rev-vdW-DF2 run on bare (1̄11)-oriented monoclinic HfO₂ surface, ordered monolayer of the thiol C12H23F3S (R-SH → RS* + H*, R = 12,12,12-trifluorododecyl, H* on a surface anion) (remark: this kind of calculation missed its lab check; at one density or more, protons moved, so the layer isn't quite the equation's product) finished: optimal packing density in terms of energy per molecule, comparing 2.29 and 4.58 = 2.29 molecules/nm²
RPBE run on V_O near the m-HfO₂(001)/a-SiO₂ interface, 6.0 Å into the amorphous SiO2 from interface 1, total charge 0, reaction: Si-Si + H2 → Si-H + H-Si (remark: one path at one site in one model; an end point may not be fully relaxed; not checked against measurements) finished: back-reaction barrier, Eb,rev = 2.39 eV